Simulation summary

PBEsol gives ordered In<sub>0.5</sub>Ga<sub>0.5</sub>P<sub>0.5</sub>As<sub>0.5</sub> in P3m1 a volume of 24 Å³ per atom.
EAM (force field) predicts that Ag<sub>2</sub>NiPd in Pmmm has a volume of 15 Å³ per atom.
GFN1-xTB (tight binding) gives WMo2S6 in Cm (-0.75% uniaxial strain along [010]) a volume of 17 Å³ per atom.
SevenNet-0 (machine-learned potential) gives Pd4Se in P-421c (+1.5% uniaxial strain along [001]) a volume of 16 Å³ per atom.